Simulation summary

- CuTiCoS₄ in Fd3̄m, random solid solution: r2SCAN volume 16.4 Å³/atom
- Ca2SnO4 in Pbam, interstitial H: HSE06 transition level above valence band (+1/-1) 3.75 eV, transition level below conduction band (+1/-1) 0.78 eV
- double perovskite Ba₂YTaO₆ in Fm3̄m, Ta-on-Y antisite defect, in the growth regime where the defect forms most readily: r2SCAN with HSE06 band edges (remark: The perfect crystal gains by a distortion that a defect or a carrier set off in another calculation, so it is probably unstable at 0 K, and these numbers are for the undistorted form) formation energy with Fermi level at valence band top (charge +2) -8.20 eV, formation energy with Fermi level at valence band top (charge +1) -3.60 eV, formation energy with Fermi level at valence band top (charge 0) 1.34 eV, formation energy with Fermi level at valence band top (charge -1) 5.97 eV
- Ca2SiSe4 in Pnma, interstitial Se: r2SCAN+rVV10 with HSE06 band edges transition level above valence band (+2/+1) 0.34 eV, transition level below conduction band (+2/+1) 3.12 eV, transition level above valence band (+1/0) 0.64 eV, transition level below conduction band (+1/0) 2.82 eV, transition level above valence band (0/-2) 2.25 eV, transition level below conduction band (0/-2) 1.21 eV